DFT results

Si, oxygen substitutional, charge 0, C2v symmetry, atom: the defect's O, with 2 Si as neighbours by DFT-r2SCAN → Si–O–Si bond angle 149 °